{"formula": "PbMg2S3", "sg": "P-3m1", "xc": "DFT (r2SCAN)", "electron band mass [mₑ]": 0.42}
{"formula": "Pt2HfSe6", "sg": "R-3", "xc": "HSE06+D3(BJ)", "electron band mass [mₑ]": 0.52}
{"formula": "CuSbS", "sg": "Pnma", "xc": "HISS", "electron band mass [mₑ]": 0.42}
{"formula": "Pb4Sr2Te5S", "sg": "C2/m", "xc": "optB88-vdW", "electron band mass [mₑ]": 0.20}
{"formula": "TaAu3Te4", "sg": "P-43m", "xc": "mTASK", "remark": "doubtful", "electron band mass [mₑ]": 0.78}
{"formula": "HgMg4S5", "sg": "I-4m2", "xc": "hybrid DFT (HSE06)", "electron band mass [mₑ]": 0.29}
{"formula": "AgNaBeSiSe4", "sg": "I-4", "xc": "r2SCAN+D4", "electron band mass [mₑ]": 0.19}
{"formula": "Mg3BeO4", "sg": "Cm", "xc": "DFT-PBEsol", "electron band mass [mₑ]": 0.37}